DFT results

According to GGA-PBEsol, Ba2ZnIn3 [Cm] (on the lattice of Ba2MgIn3) has a calculated E_g of 0.0 eV.

At the PBEsol0 level, ScIn2N3 [P-3m1] (-2.25% biaxial strain in the (0001) plane, other dimensions held) shows a calculated E_g of 3.1 eV.